According to HSE, a silver atom occupying a scandium lattice site (Ag_Sc) in wolframite-type ScTaO4 (12.5% Ag doping) has a cell parameter a of 4.799 Å, a b-axis lattice constant of 5.698 Å, a cell length c of 5.117 Å, an average distance from the dopant site to its 6 nearest neighbors of 2.152 Å and a change in average atomic volume of 0.354 %.
At the r²SCAN level, a selenium atom occupying a tellurium lattice site (Se_Te) in RbSbTe2 in R-3m (1 in every 14 substituted) shows a cell parameter a of 4.490 Å, a cell length c of 25.60 Å, an average distance from the dopant site to its 3 nearest neighbors of 2.958 Å and a change in average atomic volume of -1.284 %.
At the r²SCAN level, Mn2Ga in I4/mmm shows a cell parameter a of 2.792 Å, a density of 8.724 g/cc, a mean nearest-neighbour distance of 2.406 Å and an average nearest-neighbor distance around Mn (CN = 8) of 2.432 Å.
At the r²SCAN level, CdHg2Te3 in I-4m2 shows a cell parameter a of 4.658 Å, a cell length c of 19.60 Å, a density of 6.999 g/cc, a mean nearest-neighbour distance of 2.842 Å and a separation of the closest pair of atoms of 2.840 Å.
At the r²SCAN level, a gallium atom occupying a germanium lattice site (Ga_Ge) in chalcopyrite MgGeAs2 (1 in every 8 substituted) shows a cell parameter a of 5.936 Å, a cell length c of 11.20 Å, an average distance from the dopant site to its 4 nearest neighbors of 2.449 Å and a change in average atomic volume of 0.094 %.
At the r²SCAN level, a bismuth atom occupying a cadmium lattice site (Bi_Cd) in BeCdGe2As4 in I-4 (1 in every 5 substituted) shows a cell parameter a of 5.714 Å, a cell length c of 11.24 Å, an average distance from the dopant site to its 4 nearest neighbors of 2.818 Å and a change in average atomic volume of 2.268 %.
According to GGA-PBEsol, a cadmium atom occupying a gadolinium lattice site (Cd_Gd) in GdTaO4 in P2/c (1 in every 4 substituted) has a cell parameter a of 5.129 Å, a b-axis lattice constant of 5.546 Å, a cell length c of 5.301 Å, an average distance from the dopant site to its 8 nearest neighbors of 2.439 Å and a change in average atomic volume of 0.503 %.
According to GGA-PBEsol, a gallium atom occupying a nickel lattice site (Ga_Ni) (next to 4 B, 6 Co, 1 Fe and 4 Ni) in FeCo4Ni3B4 in Amm2 (1 in every 9 substituted) (remark: doubtful) has a cell parameter a of 7.030 Å, a b-axis lattice constant of 4.173 Å, a cell length c of 6.981 Å, an average distance from the dopant site to its 15 nearest neighbors of 2.479 Å and a change in average atomic volume of 0.875 %.
At the r²SCAN level, an antimony atom occupying a cobalt lattice site (Sb_Co) (6-fold site) in Ti4Co7Ge6 in Im-3m (1 in every 14 substituted) shows a cell parameter a of 7.791 Å, an average distance from the dopant site to its 6 nearest neighbors of 2.614 Å and a change in average atomic volume of 8.051 %.
According to r²SCAN, a phosphorus atom occupying a tellurium lattice site (P_Te) (next to 2 Cd and 2 Zn) in CdZn2SeTe2 in Cm (1 in every 12 substituted) has a cell parameter a of 14.26 Å, a b-axis lattice constant of 4.235 Å, a cell length c of 6.134 Å, an average distance from the dopant site to its 4 nearest neighbors of 2.419 Å and a change in average atomic volume of -2.069 %.
According to r²SCAN, BaBi3 in Pm-3m has a cell parameter a of 5.140 Å.
According to r²SCAN, a bismuth atom occupying a cadmium lattice site (Bi_Cd) in LiCd2GaS4 in I-42m (1 in every 8 substituted) has a cell parameter a of 5.747 Å, a cell length c of 11.27 Å, an average distance from the dopant site to its 4 nearest neighbors of 2.786 Å and a change in average atomic volume of 2.293 %.
According to r²SCAN, a titanium atom occupying a tantalum lattice site (Ti_Ta) (next to 6 Al and 6 Ta) in Ta2Al in I41/amd (1 in every 16 substituted) has a cell parameter a of 3.969 Å, a cell length c of 26.00 Å, an average distance from the dopant site to its 12 nearest neighbors of 2.888 Å and a change in average atomic volume of -0.332 %.
At the HSE level, KCr3O8 in P-1 shows a cell parameter a of 5.150 Å, a b-axis lattice constant of 5.150 Å and a cell length c of 7.763 Å.
At the r²SCAN level, a tungsten atom occupying a tantalum lattice site (W_Ta) (15-fold site) in Ta7Ir6 in R-3m (1 in every 28 substituted) shows a cell parameter a of 5.250 Å, a cell length c of 26.74 Å, an average distance from the dopant site to its 15 nearest neighbors of 3.028 Å and a change in average atomic volume of -0.220 %.
According to r²SCAN, Pd14ZnAs in Amm2 has a cell parameter a of 8.922 Å, a b-axis lattice constant of 5.787 Å and a cell length c of 9.235 Å.